Relaxed structures from a DFT study of Ga on Si's site near the interface of Si3N4 on the polar faces of Al0.25Ga0.75N

They can include metastable forms and reference structures, such as a clean host or a free molecule. Learned potentials proposed many of the starting structures, and made any amorphous part.

A periodic cell (Al20Ga56H21N146Si49, net moment 1 μB), relaxed in HSE06:
292
Lattice="11.4786 0 0 -0.4415 11.4701 0 -0.3003 -0.2072 23.7841" pbc="T T T"
H 7.25 10.369 0.035
N 10.196 1.206 0.491
N 0.009 6.622 0.54
N 9.141 4.411 0.669
N 6.983 1.994 0.811
N 6.08 5.056 0.759
N 10.562 9.687 0.828
N 4.319 11.106 0.838
N 3.81 2.737 0.864
N 0.724 3.525 0.856
N 8.297 7.386 0.922
N 5.233 8.059 0.911
N 2.119 8.908 0.85
N 1.637 0.423 0.966
N 3.085 5.816 0.959
N 7.465 10.437 1.018
Ga 8.737 2.505 1.248
Ga 10.129 7.866 1.336
Al 9.249 10.975 1.321
Al 0.398 1.679 1.371
Ga 5.679 3.212 1.392
Ga 10.92 4.874 1.397
Ga 7.822 5.59 1.44
Ga 1.769 7.057 1.365
Al 0.836 10.197 1.428
Ga 6.548 0.297 1.465
Ga 3.354 0.914 1.463
Ga 2.555 4.111 1.47
Al 4.749 6.284 1.451
Ga 6.98 8.645 1.541
Ga 3.894 9.341 1.507
N 9.229 10.939 3.238
N 0.357 1.757 3.282
N 8.792 2.52 3.256
N 10.955 4.85 3.309
N 10.101 7.846 3.293
N 0.862 10.08 3.333
N 6.533 0.215 3.399
N 3.491 0.963 3.401
N 5.66 3.331 3.354
N 2.567 4.064 3.412
N 7.823 5.553 3.363
N 4.822 6.336 3.37
N 1.727 7.118 3.365
N 6.947 8.62 3.449
N 3.897 9.326 3.428
Ga 1.685 0.449 3.925
Ga 10.096 1.244 3.943
Ga 6.999 2.027 3.935
Al 3.037 5.837 3.917
Ga 10.548 9.65 3.93
Ga 3.903 2.766 3.989
Ga 0.796 3.524 3.965
Ga 9.197 4.291 3.951
Al 6.087 5.063 3.97
Ga -0.037 6.61 3.988
Ga 8.329 7.347 3.972
Al 5.217 8.084 4.013
Al 2.138 8.856 3.997
Ga 7.459 10.437 3.974
Ga 4.346 11.149 4.041
N 3.005 5.843 5.842
N 1.701 0.458 5.893
N 10.103 1.226 5.894
N 6.995 1.962 5.903
N 3.903 2.753 5.929
N 0.779 3.542 5.917
N 9.256 4.299 5.897
N 6.114 5.043 5.853
N -0.026 6.556 5.937
N 8.343 7.359 5.906
N 5.202 8.129 5.89
N 2.171 8.85 5.895
N 10.543 9.65 5.878
N 7.433 10.454 5.921
N 4.377 11.13 5.987
Al 6.559 0.213 6.526
Ga 8.771 2.498 6.511
Ga 5.676 3.261 6.529
Ga 2.574 4.05 6.514
Al 10.988 4.798 6.515
Ga 7.88 5.558 6.491
Ga 4.781 6.318 6.504
Al 1.728 7.091 6.482
Ga 10.12 7.872 6.526
Ga 6.987 8.643 6.497
Al 3.903 9.364 6.515
Ga 0.839 10.143 6.543
Ga 9.221 10.914 6.542
Ga 3.461 0.965 6.558
Ga 0.392 1.735 6.553
N 6.557 0.212 8.429
N 11.003 4.779 8.408
N 7.842 5.548 8.425
N 1.739 7.086 8.369
N 6.968 8.621 8.436
N 3.939 9.324 8.402
N 3.438 0.995 8.516
N 0.434 1.69 8.52
N 8.775 2.496 8.45
N 5.646 3.28 8.486
N 2.622 3.998 8.472
N 4.842 6.307 8.459
N 10.12 7.905 8.464
N 0.862 10.182 8.51
N 9.23 10.906 8.491
Ga 9.213 4.305 9.023
Al 6.124 5.029 9.041
Ga -0.029 6.59 9.004
Ga 8.331 7.352 9.008
Al 5.245 8.082 9.002
Ga 4.329 11.131 9.049
Ga 10.106 1.227 9.098
Ga 6.999 1.995 9.081
Al 3.912 2.751 9.09
Ga 0.854 3.505 9.12
Ga 3.039 5.805 9.069
Ga 2.171 8.848 9.09
Ga 7.445 10.402 9.078
Al 1.735 0.442 9.157
Ga 10.579 9.684 9.186
N 9.213 4.305 10.946
N 6.151 4.996 10.934
N -0.009 6.619 10.921
N 8.367 7.368 10.915
N 5.248 8.074 10.879
N 10.093 1.281 11.037
N 3.924 2.754 10.988
N 2.988 5.824 11.012
N 7.455 10.404 11.041
N 4.293 11.044 10.986
N 1.712 0.43 11.076
N 7.063 1.979 11.052
N 0.831 3.477 11.116
N 2.207 8.787 11.055
N 10.589 9.739 11.205
Ga 10.986 4.85 11.521
Ga 4.805 6.276 11.53
Al 3.966 9.256 11.55
Ga 6.489 0.166 11.574
Al 0.377 1.682 11.635
Al 8.818 2.567 11.563
Ga 5.69 3.225 11.601
Ga 7.884 5.612 11.582
Al 1.678 7.046 11.621
Ga 10.123 7.884 11.591
Ga 7.01 8.584 11.552
Ga 3.496 0.954 11.698
Ga 9.163 11.013 11.742
Ga 2.614 4.041 11.751
Ga 0.983 10.095 11.866
H 0.276 1.437 13.212
H 3.688 1.109 13.273
N 6.137 0.066 13.413
N 9.019 2.926 13.363
N 5.021 6.112 13.426
N 7.02 8.262 13.435
N 10.826 5.181 13.455
N 8.107 5.75 13.502
N 1.402 7.107 13.482
N 10.021 7.79 13.479
N 4.135 8.703 13.463
N 2.939 4.242 13.632
N 5.59 3.158 13.733
N 9.079 -0.002 13.781
N 1.665 9.766 13.817
H 6.551 3.45 13.942
H 0.005 4.504 13.868
Si 9.189 4.545 13.922
H 4.289 9.64 13.863
Si 8.43 7.401 14.004
Si 5.528 7.617 14.04
Si -0.192 6.821 14.111
Si 4.536 4.65 14.151
Si 2.484 8.243 14.181
H 0.441 2.558 14.28
H 9.364 10.96 14.334
Si 7.013 11.224 14.448
Si 5.694 1.4 14.455
Si 8.917 1.717 14.554
N 0.549 3.307 14.972
N 7.333 1.417 15.129
Si 2.144 3.865 15.099
Si 1.005 10.496 15.154
N 1.631 0.713 15.437
N 10.752 10.593 15.522
N 9.222 4.255 15.583
N 3.103 7.605 15.692
N 8.511 7.887 15.7
N 4.74 0.566 15.764
N 10.154 1.766 15.779
N 3.329 2.805 15.786
N 5.773 7.71 15.757
N 6.677 10.242 15.768
N 4.582 4.962 15.862
N -0.393 6.784 15.872
Si 10.64 3.4 16.017
Si -0.025 0.735 16.13
Si 3.098 1.21 16.178
H 9.052 5.031 16.207
N 1.831 5.198 16.194
Si 7.104 8.651 16.27
Si 3.277 6.023 16.388
Si 4.438 8.032 16.736
N 1.31 9.763 16.716
Si 5.358 10.946 16.719
Si 9.814 7.583 16.762
H 6.299 2.231 16.939
Si 4.397 3.557 16.892
Si 0.437 5.728 17.028
Si -0.303 10.11 17.142
N 4.353 9.637 17.257
N 11.045 4.188 17.458
N 5.578 2.507 17.607
H 6.775 6.088 17.656
N 2.644 1.312 17.84
N 10.287 8.904 17.832
N -0.055 0.256 17.87
N 9.37 6.417 17.936
N 3.951 6.703 17.877
Ga 2.613 9.461 17.922
N 6.841 0.204 18.026
N 7.141 8.856 17.984
H 1.877 0.693 18.091
N 3.385 4.062 18.18
H 8.762 2.056 18.44
N 0.575 6.744 18.466
Si 7.88 6 18.628
Si 7.393 10.44 18.724
N 9.645 2.18 18.928
Si 2.631 2.69 18.858
Si 9.994 3.873 18.866
Si 5.867 1.333 18.984
N 8.276 4.409 19.142
Si 3.894 5.421 19.124
Si 10.531 6.504 19.23
Si 10.406 0.685 19.264
N 9.001 10.703 19.347
Si 6.507 8.214 19.5
Si 10.101 9.296 19.534
N 2.104 8.787 19.574
N 4.923 0.005 19.8
N 1.201 2.947 19.818
N 5.345 4.758 19.941
N 10.834 4.944 19.919
Si 1.584 7.176 19.878
N 4.907 8.389 20.017
N 3.715 2.303 20.098
N 2.418 5.664 20.087
N 7.411 6.888 20.066
Si 7.038 4.019 20.241
N 9.849 7.757 20.178
N 6.703 9.833 20.181
N 6.388 2.412 20.267
N 2.092 0.275 20.446
Si 0.998 4.572 20.455
N -0.104 9.864 20.62
Si 3.713 0.724 20.728
Si 4.893 3.267 20.706
Si 1.655 10.033 20.689
Si 4.785 9.958 20.703
N 10.96 0.937 21.018
Si 1.094 1.575 20.95
H -0.483 10.712 21.056
Si 8.63 7.367 21.314
N 0.652 7.29 21.444
H 0.136 8.169 21.378
N 3.156 9.995 21.677
Si 7.28 10.115 21.794
N 7.296 4.326 21.988
N 8.384 0.282 22.051
N 0.686 4.791 22.175
N 9.479 6.017 22.214
N 8.158 8.725 22.194
N 4.501 3.656 22.322
H 5.434 6.157 22.344
N 5.568 10.291 22.281
H 7.572 0.817 22.372
N 4.074 0.996 22.385
Si 9.797 1.256 22.392
N 1.635 2.3 22.425
N 10.06 3.022 22.397
Si -0.234 6.204 22.509
Si 8.903 4.393 22.673
Si 5.741 4.783 22.788
Si 3.386 2.445 22.93
Si 0.32 3.332 22.92
Si 4.081 10.905 22.893
H 1.901 8.694 23.616
H 10.224 9.462 23.59
H 7.948 7.351 23.697
H 4.954 7.896 23.675

A periodic cell (Al20Ga56H21N146Si49, charge -1), relaxed in HSE06:
292
Lattice="11.4786 0 0 -0.4415 11.4701 0 -0.3003 -0.2072 23.7841" pbc="T T T"
H 7.249 10.358 0.032
N 10.199 1.211 0.497
N 0.008 6.622 0.545
N 9.141 4.413 0.672
N 6.985 1.996 0.822
N 6.078 5.055 0.752
N 2.118 8.907 0.847
N 10.56 9.688 0.825
N 4.318 11.101 0.827
N 3.813 2.731 0.857
N 0.726 3.526 0.855
N 8.294 7.387 0.92
N 5.232 8.057 0.907
N 1.636 0.423 0.976
N 3.084 5.814 0.971
N 7.464 10.438 1.016
Ga 8.742 2.505 1.24
Ga 10.127 7.865 1.327
Al 9.247 10.978 1.311
Ga 6.541 0.293 1.447
Ga 3.362 0.907 1.449
Al 0.398 1.681 1.367
Ga 5.677 3.214 1.382
Ga 10.92 4.875 1.392
Ga 7.819 5.589 1.432
Al 4.752 6.283 1.442
Ga 1.767 7.057 1.358
Al 0.834 10.194 1.421
Ga 2.556 4.103 1.461
Ga 6.978 8.647 1.532
Ga 3.895 9.342 1.497
N 9.229 10.939 3.234
N 0.357 1.758 3.282
N 8.793 2.52 3.256
N 10.955 4.849 3.308
N 10.099 7.846 3.29
N 0.861 10.077 3.33
N 6.532 0.214 3.391
N 3.493 0.961 3.395
N 5.659 3.332 3.351
N 2.568 4.06 3.408
N 7.822 5.553 3.36
N 4.824 6.336 3.366
N 1.726 7.117 3.364
N 6.946 8.619 3.445
N 3.897 9.325 3.424
Ga 1.687 0.448 3.912
Ga 10.096 1.244 3.938
Ga 6.998 2.025 3.922
Ga 9.197 4.291 3.945
Al 3.038 5.835 3.904
Ga 10.546 9.649 3.923
Ga 3.903 2.764 3.982
Ga 0.797 3.525 3.959
Al 6.087 5.062 3.964
Ga -0.037 6.61 3.982
Ga 8.328 7.346 3.965
Al 5.217 8.083 4.006
Al 2.138 8.855 3.99
Ga 7.458 10.438 3.965
Ga 4.347 11.148 4.032
N 6.115 5.042 5.849
N 3.005 5.841 5.835
N 1.701 0.457 5.886
N 10.103 1.224 5.891
N 6.995 1.961 5.897
N 3.903 2.751 5.925
N 0.779 3.541 5.914
N 9.256 4.299 5.894
N -0.026 6.555 5.934
N 8.343 7.358 5.902
N 5.202 8.128 5.886
N 2.171 8.849 5.891
N 10.543 9.649 5.874
N 7.434 10.454 5.916
N 4.378 11.128 5.983
Al 6.559 0.213 6.52
Ga 0.393 1.734 6.547
Ga 8.77 2.498 6.505
Ga 5.676 3.259 6.523
Ga 2.575 4.049 6.508
Al 10.988 4.797 6.511
Ga 7.88 5.557 6.487
Ga 4.781 6.316 6.498
Al 1.729 7.09 6.476
Ga 10.12 7.872 6.521
Ga 6.988 8.643 6.492
Al 3.904 9.363 6.51
Ga 0.839 10.142 6.536
Ga 9.221 10.912 6.538
Ga 3.461 0.963 6.551
N 6.558 0.211 8.424
N 8.775 2.496 8.446
N 11.003 4.777 8.404
N 7.842 5.547 8.421
N 1.74 7.084 8.364
N 6.968 8.62 8.432
N 3.94 9.322 8.397
N 3.439 0.993 8.511
N 0.434 1.689 8.515
N 5.647 3.279 8.481
N 2.623 3.997 8.468
N 4.843 6.305 8.454
N 10.12 7.904 8.46
N 0.861 10.18 8.505
N 9.23 10.904 8.488
Ga 9.212 4.305 9.022
Al 6.124 5.027 9.04
Ga -0.029 6.589 9.002
Ga 8.331 7.351 9.008
Al 5.246 8.08 8.998
Ga 4.331 11.13 9.046
Ga 10.106 1.225 9.096
Ga 6.999 1.994 9.08
Al 3.913 2.749 9.088
Ga 0.854 3.504 9.118
Ga 3.039 5.803 9.067
Ga 2.171 8.848 9.088
Ga 7.445 10.4 9.078
Al 1.735 0.44 9.153
Ga 10.58 9.683 9.187
N 9.214 4.305 10.944
N 6.152 4.994 10.933
N -0.01 6.618 10.918
N 8.368 7.366 10.912
N 5.249 8.072 10.873
N 10.093 1.278 11.034
N 7.065 1.978 11.048
N 3.925 2.752 10.983
N 2.988 5.823 11.009
N 2.208 8.786 11.049
N 7.456 10.401 11.04
N 4.296 11.043 10.982
N 1.71 0.426 11.067
N 0.831 3.475 11.113
N 10.59 9.737 11.204
Ga 10.986 4.85 11.526
Ga 4.806 6.276 11.533
Al 3.969 9.254 11.549
Ga 6.491 0.165 11.579
Al 0.378 1.679 11.631
Al 8.819 2.567 11.564
Ga 5.691 3.222 11.605
Ga 7.883 5.612 11.589
Al 1.677 7.046 11.62
Ga 10.122 7.881 11.597
Ga 7.009 8.58 11.556
Ga 3.493 0.951 11.695
Ga 9.164 11.011 11.749
Ga 2.615 4.039 11.753
Ga 0.986 10.093 11.874
H 0.279 1.427 13.206
H 3.665 1.097 13.265
N 6.147 0.071 13.415
N 9.026 2.924 13.361
N 5.023 6.111 13.424
N 7.018 8.256 13.433
N 10.827 5.182 13.456
N 8.11 5.749 13.507
N 1.395 7.112 13.474
N 10.017 7.79 13.482
N 4.138 8.706 13.452
N 2.943 4.236 13.628
N 5.597 3.155 13.728
N 9.089 -0.008 13.78
N 1.668 9.769 13.81
H 6.557 3.451 13.937
H 0.006 4.504 13.873
Si 9.192 4.544 13.927
H 4.289 9.64 13.861
Si 8.426 7.405 14.019
Si -0.193 6.825 14.119
Si 5.526 7.618 14.051
Si 4.54 4.647 14.154
Si 2.486 8.244 14.176
H 0.444 2.55 14.286
H 9.374 10.956 14.337
Si 5.709 1.401 14.469
Si 7.02 11.218 14.455
Si 8.929 1.714 14.556
N 0.55 3.308 14.966
N 7.349 1.416 15.129
Si 2.147 3.862 15.101
Si 1.024 10.498 15.161
N 1.644 0.718 15.43
N 10.771 10.589 15.527
N 9.224 4.248 15.585
N 3.111 7.6 15.665
N 8.508 7.895 15.71
N 4.75 0.574 15.764
N 10.168 1.762 15.774
N 3.334 2.814 15.793
N 5.77 7.713 15.761
N 6.682 10.237 15.769
N 4.587 4.96 15.857
N -0.395 6.789 15.874
Si 10.646 3.398 16.022
Si -0.01 0.733 16.133
Si 3.107 1.218 16.184
H 9.046 5.019 16.214
N 1.826 5.199 16.18
Si 7.097 8.648 16.309
Si 3.274 6.022 16.372
Si 4.428 8.031 16.744
N 1.342 9.773 16.719
Si 5.37 10.945 16.73
Si 9.815 7.594 16.776
Si 4.401 3.568 16.911
H 6.299 2.23 16.96
Si 0.44 5.73 17.031
N 4.347 9.644 17.238
Si -0.274 10.109 17.152
N 11.045 4.192 17.458
N 5.57 2.502 17.62
H 6.769 6.099 17.681
N 2.644 1.332 17.838
N 3.925 6.701 17.842
N 10.308 8.91 17.842
N -0.033 0.266 17.868
N 9.366 6.425 17.943
N 6.849 0.201 18.027
N 7.118 8.847 18.013
Ga 2.634 9.491 17.963
H 1.879 0.713 18.097
N 3.399 4.09 18.201
H 8.741 2.064 18.477
N 0.58 6.735 18.465
Si 7.869 6.042 18.658
Si 7.402 10.426 18.741
N 9.648 2.192 18.918
Si 2.653 2.706 18.866
Si 9.985 3.889 18.867
Si 5.857 1.302 19.001
N 8.276 4.432 19.149
Si 3.91 5.484 19.146
Si 10.534 6.512 19.231
Si 10.413 0.694 19.256
N 9.024 10.715 19.333
Si 6.397 8.235 19.585
N 1.984 8.83 19.556
Si 10.108 9.312 19.553
N 4.921 -0.048 19.801
N 1.225 2.964 19.827
N 5.354 4.752 19.949
N 10.837 4.949 19.922
Si 1.586 7.201 19.883
N 4.801 8.236 20.034
N 3.74 2.271 20.087
N 2.418 5.688 20.098
N 7.409 6.919 20.092
Si 7.038 4.022 20.238
N 9.86 7.764 20.18
N 6.724 9.875 20.189
N 6.401 2.403 20.269
N 2.083 0.28 20.444
Si 1.009 4.591 20.45
Si 3.721 0.682 20.721
Si 4.901 3.255 20.697
Si 4.804 9.813 20.674
N -0.139 9.878 20.695
Si 1.622 10.041 20.718
Si 1.101 1.585 20.946
N 10.959 0.967 21.013
H -0.523 10.722 21.125
Si 8.625 7.391 21.31
H 0.129 8.175 21.394
N 0.649 7.297 21.456
N 3.118 9.977 21.691
Si 7.276 10.126 21.785
N 7.299 4.321 21.993
N 8.382 0.299 22.059
N 0.689 4.796 22.176
N 9.479 6.026 22.221
N 8.179 8.749 22.21
H 7.562 0.848 22.331
N 4.504 3.644 22.316
H 5.424 6.154 22.336
N 5.559 10.237 22.288
N 4.08 0.978 22.38
Si 9.794 1.269 22.38
N 1.639 2.3 22.429
N 10.062 3.032 22.406
Si -0.237 6.207 22.504
Si 8.904 4.404 22.67
Si 5.74 4.782 22.773
Si 3.395 2.428 22.918
Si 0.325 3.337 22.915
Si 4.079 10.872 22.865
H 1.905 8.699 23.612
H 10.213 9.459 23.586
H 7.949 7.359 23.694
H 4.956 7.904 23.67

A periodic cell (Al20Ga55H21N146Si50), relaxed in r2SCAN:
292
Lattice="11.4786 0 0 -0.4415 11.4701 0 -0.3003 -0.2072 23.7841" pbc="T T T"
H 7.308 10.328 0.033
N 10.187 1.195 0.48
N 0.016 6.604 0.546
N 9.146 4.408 0.689
N 6.05 5.02 0.745
N 6.991 1.982 0.767
N 3.843 2.693 0.802
N 10.553 9.674 0.818
N 0.728 3.509 0.854
N 3.085 5.797 0.926
N 8.28 7.368 0.915
N 5.223 8.05 0.92
N 2.111 8.889 0.879
N 4.31 11.125 0.862
N 1.631 0.408 0.951
N 7.457 10.428 1.024
Ga 8.738 2.497 1.246
Ga 10.118 7.849 1.322
Al 9.244 10.964 1.315
Al 0.391 1.666 1.359
Ga 5.686 3.182 1.393
Ga 2.571 4.085 1.431
Ga 10.929 4.864 1.407
Ga 7.805 5.575 1.432
Al 4.739 6.273 1.443
Ga 1.772 7.04 1.365
Al 0.829 10.178 1.424
Ga 6.545 0.295 1.456
Ga 3.338 0.906 1.479
Ga 6.971 8.632 1.544
Ga 3.882 9.336 1.52
N 8.778 2.515 3.25
N 9.218 10.937 3.23
N 0.345 1.75 3.27
N 5.653 3.32 3.346
N 10.948 4.841 3.312
N 10.089 7.839 3.282
N 0.847 10.077 3.331
N 6.527 0.216 3.388
N 3.476 0.963 3.405
N 2.568 4.05 3.38
N 7.806 5.545 3.355
N 4.811 6.328 3.361
N 1.723 7.105 3.365
N 6.936 8.616 3.45
N 3.889 9.324 3.437
Ga 1.667 0.445 3.926
Ga 10.083 1.241 3.939
Ga 6.991 2.021 3.944
Ga 9.184 4.287 3.948
Al 3.029 5.824 3.911
Ga 10.531 9.645 3.924
Ga 3.895 2.763 3.989
Ga 0.795 3.517 3.953
Al 6.074 5.057 3.967
Ga -0.048 6.606 3.981
Ga 8.318 7.339 3.965
Al 5.208 8.076 4.012
Al 2.124 8.851 3.989
Ga 7.45 10.433 3.972
Ga 4.34 11.149 4.035
N 2.99 5.838 5.832
N 1.682 0.465 5.887
N 10.081 1.231 5.887
N 6.979 1.964 5.907
N 3.891 2.759 5.923
N 0.765 3.549 5.904
N 9.237 4.3 5.895
N 6.099 5.041 5.85
N -0.048 6.556 5.927
N 8.323 7.355 5.898
N 5.187 8.126 5.887
N 2.155 8.85 5.886
N 10.517 9.65 5.87
N 7.413 10.456 5.917
N 4.366 11.135 5.978
Al 6.543 0.217 6.531
Ga 3.449 0.97 6.545
Ga 0.368 1.746 6.541
Ga 8.753 2.504 6.519
Ga 5.662 3.264 6.539
Ga 2.557 4.05 6.515
Al 10.968 4.8 6.511
Ga 7.863 5.558 6.498
Ga 4.765 6.316 6.505
Al 1.707 7.087 6.465
Ga 10.096 7.87 6.517
Ga 6.975 8.643 6.496
Al 3.889 9.369 6.502
Ga 0.816 10.145 6.524
Ga 9.198 10.919 6.537
N 1.707 7.08 8.346
N 6.538 0.223 8.432
N 10.974 4.784 8.405
N 7.82 5.555 8.434
N 6.951 8.629 8.436
N 3.927 9.338 8.385
N 3.424 1.011 8.496
N 0.4 1.713 8.5
N 8.752 2.507 8.46
N 5.629 3.289 8.495
N 2.6 4.003 8.471
N 4.823 6.313 8.459
N 10.085 7.906 8.453
N 0.83 10.195 8.483
N 9.198 10.921 8.484
Ga 9.188 4.314 9.045
Ga -0.063 6.597 8.999
Ga 8.303 7.357 9.029
Al 5.227 8.093 8.994
Ga 2.146 8.851 9.033
Ga 4.308 11.148 9.046
Al 1.71 0.47 9.107
Ga 10.083 1.237 9.106
Ga 6.98 2.003 9.101
Al 3.893 2.76 9.095
Ga 0.828 3.521 9.124
Al 6.104 5.038 9.056
Ga 3.014 5.814 9.06
Ga 7.42 10.409 9.088
Ga 10.542 9.686 9.154
N -0.06 6.635 10.913
N 8.325 7.376 10.943
N 5.225 8.097 10.867
N 1.682 0.488 10.994
N 3.903 2.774 10.992
N 9.182 4.314 10.974
N 6.127 5.014 10.953
N 2.957 5.848 11.002
N 2.175 8.796 10.968
N 4.27 11.072 10.986
N 10.072 1.289 11.053
N 7.045 1.993 11.077
N 0.809 3.5 11.126
N 7.423 10.414 11.057
N 10.539 9.743 11.155
Ga 10.959 4.869 11.539
Ga 4.774 6.304 11.52
Al 3.918 9.281 11.493
Ga 6.463 0.18 11.602
Al 0.365 1.701 11.635
Al 8.802 2.574 11.602
Ga 5.665 3.24 11.621
Ga 7.856 5.621 11.633
Al 1.635 7.076 11.576
Ga 10.081 7.903 11.612
Ga 6.973 8.597 11.582
Ga 3.45 0.969 11.697
Ga 0.934 10.152 11.697
Ga 9.139 11.012 11.737
Ga 2.6 4.068 11.755
H 0.32 1.428 13.214
H 3.619 1.125 13.257
N 9.051 2.909 13.407
N 4.994 6.19 13.417
N 1.336 7.205 13.425
N 4.052 8.765 13.397
N 6.147 0.091 13.452
N 10.813 5.213 13.473
N 9.953 7.83 13.511
N 6.958 8.303 13.489
N 1.586 9.964 13.492
N 2.95 4.327 13.626
N 8.085 5.748 13.569
N 9.079 -0.052 13.846
N 5.606 3.208 13.752
H 4.218 9.699 13.805
H 6.574 3.512 13.93
H 0.011 4.545 13.878
Si 9.193 4.541 13.976
Si 5.419 7.708 14.038
Si 2.329 8.461 14.016
Si -0.223 6.876 14.113
Si 8.368 7.427 14.073
Si 4.536 4.751 14.166
H 0.533 2.556 14.324
H 9.346 10.868 14.367
Si 5.735 1.438 14.483
Si 6.996 11.21 14.526
Si 8.979 1.685 14.602
Si 0.927 10.474 14.936
N 0.608 3.337 14.989
Si 2.187 3.937 15.095
N 7.374 1.427 15.176
N 1.641 0.62 15.486
N 9.274 4.22 15.634
N 3.388 2.788 15.688
N 2.636 8.367 15.712
N 10.86 10.445 15.707
N 4.762 0.615 15.802
N 10.233 1.707 15.824
N 5.449 7.861 15.76
N 8.407 7.923 15.784
N 4.658 4.984 15.884
N -0.396 6.817 15.863
N 6.596 10.281 15.886
N 1.437 9.183 16.017
Si 3.095 1.201 16.128
Si 10.714 3.362 16.053
H 9.151 5.018 16.248
N 1.937 5.298 16.221
Si -0.017 0.576 16.283
Si 6.921 8.636 16.34
H 6.651 2.393 16.685
Si 4.586 3.491 16.715
Si 4.048 8.189 16.724
Si 9.875 7.736 16.761
Si 5.262 10.983 16.825
Si 3.413 5.483 17.033
Si 0.493 5.795 17.012
Si 0.436 9.915 17.299
N 5.953 2.739 17.361
N 4.154 9.752 17.421
N -0.354 4.223 17.463
H 6.872 6.115 17.617
N 2.683 1.323 17.8
N 9.465 6.537 17.928
N 3.871 6.85 17.926
N 10.616 8.936 17.879
N 0.146 0.333 17.988
H 1.778 0.855 18.013
N 3.585 4.054 18.033
N 6.958 8.859 18.044
N 6.652 0.264 18.204
H 8.918 2.138 18.261
N 0.677 6.755 18.488
Si 2.808 10.049 18.534
Si 7.982 6.101 18.588
Si 6.058 1.792 18.789
Si 2.845 2.711 18.752
Si 7.315 10.451 18.819
N 9.706 2.227 18.901
Si 10.092 3.924 18.884
Si 10.451 0.706 19.221
N 8.419 4.547 19.182
Si 10.609 6.553 19.245
N 8.994 10.743 19.254
Si 10.143 9.351 19.494
Si 4.217 6.265 19.648
Si 6.445 8.205 19.623
N 4.256 2.056 19.675
N 2.195 8.82 19.72
N 3.954 10.682 19.82
N 1.592 3.007 19.912
N 11.001 4.96 19.922
Si 1.601 7.239 19.911
N 5.41 4.92 19.986
N 7.463 6.89 20.064
N 6.59 2.639 20.18
N 2.576 5.827 20.2
N 4.851 7.832 20.239
N 9.873 7.808 20.18
N 6.709 9.771 20.222
Si 7.155 4.275 20.289
N 2.135 0.285 20.521
Si 1.2 4.636 20.492
Si 3.818 0.597 20.57
Si 5.01 3.337 20.582
N -0.149 9.904 20.705
Si 1.579 10.026 20.876
N 10.971 1.006 20.983
Si 1.143 1.587 20.953
Si 4.323 9.365 20.953
H -0.525 10.774 21.102
Si 8.664 7.385 21.322
H 0.087 8.162 21.421
N 0.643 7.305 21.464
Si 7.169 10.041 21.81
N 7.309 4.426 22.047
N 8.319 0.242 22.067
N 2.891 9.695 22.07
N 4.159 0.901 22.237
N 4.491 3.577 22.19
N 0.768 4.787 22.197
N 9.526 6.013 22.205
N 8.109 8.684 22.249
N 5.387 10.012 22.28
H 7.542 0.797 22.45
Si 9.764 1.254 22.372
N 10.063 3.035 22.398
H 5.31 6.12 22.377
N 1.659 2.261 22.452
Si -0.198 6.19 22.517
Si 8.927 4.416 22.706
Si 5.704 4.761 22.781
Si 3.425 2.347 22.873
Si 0.348 3.325 22.919
Si 3.994 10.804 22.929
H 1.94 8.715 23.643
H 10.219 9.451 23.577
H 7.92 7.362 23.69
H 4.951 7.924 23.685
